Within r2SCAN+D3(BJ), Rb2IF in P4/mmm (remark: doubtful: it includes the strain energy of another functional's geometry) is found to have a formation energy referenced to the Fm-3m phases of RbI and RbF of 283.0 meV atom⁻¹.